Calculated properties

crystal	system	theory	remark	energy of mixing from TiMoSe4 and TiMoTe4 as such sheets [meV/atom]
TiMoTe3Se	sheet	revPBE	doubtful: it includes the strain energy of another functional's geometry	18.00
Ti2Mo2TeSe7	nanosheet	DFT (LDA)	doubtful: it includes the strain energy of another functional's geometry	2.775